Bi1 P1 S3 Sb1 Sc6 (space group C2, No. 5) by SCAN (remark: doubtful: it includes the strain energy of another functional's geometry) => enthalpy of mixing ΔH_mix from the C2/m end members Sc6Bi2PS3 and Sc6Sb2PS3 0.590 meV per atom